SrAlSiN<sub>3</sub> [Pmc2<sub>1</sub>]
functional: r2SCAN+U ΔSCF, scaled to measurement
estimated E<sub>abs</sub> (Ce³⁺, lowest 4f→5d): 2.68 eV

Bi<sub>2</sub>Mg<sub>4</sub>O<sub>9</sub> [P-3c1], (10-10) surface plane
functional: r2SCAN+rVV10
semilocal IP: 6.89 eV
semilocal EA: 5.02 eV

Fe<sub>11</sub>O<sub>12</sub> [P-1]
functional: r2SCAN+U
free energy of adsorption ΔG<sub>ads</sub> of OH: 0.39 eV
overpotential for water oxidation to O₂: 0.65 V
free energy change from *OH to *O: 1.88 eV

GeSbSe [C2/m]
functional: r2SCAN+D4
average volume per atom: 28.6 Å3/atom

AuSiP [R3m]
functional: r2SCAN+rVV10
average volume per atom: 20.0 Å3/atom

Sc<sub>5</sub>Si<sub>2</sub>Te<sub>2</sub> [Cmce]
functional: r2SCAN meta-GGA
average volume per atom: 21.4 Å3/atom

InVO4 [Cmcm]
functional: PBE0
theoretical E<sub>g</sub>: 5.60 eV

SrTa<sub>2</sub>O<sub>6</sub> [Pnma]
functional: r2SCAN meta-GGA
remark: no self-trapped carrier was found
energy gain on self-trapping of an excess electron: 0.00 eV

ScZrN2 [R-3m]
functional: r2SCAN meta-GGA
D<sub>calc</sub>: 5.82 g/cm3
E<sub>compound</sub> − E<sub>competing</sub> phases: 11 meV atom⁻¹
cohesive energy per atom: 6.92 eV/atom
density of states at the Fermi level: 0.24 per eV per atom

Mg<sub>2</sub>Si<sub>2</sub>AsP<sub>3</sub> [C2], (11-1) surface plane
functional: r2SCAN meta-GGA
γ<sub>surf</sub>: 0.86 J m⁻²

HfTi<sub>5</sub>C<sub>3</sub> [C2/m]
functional: r2SCAN meta-GGA
G: 80 GPa
modulus of elasticity: 203 GPa

Th<sub>7</sub>Te<sub>12</sub> [P-6]
functional: r2SCAN+rVV10
G: 34 GPa
modulus of elasticity: 89 GPa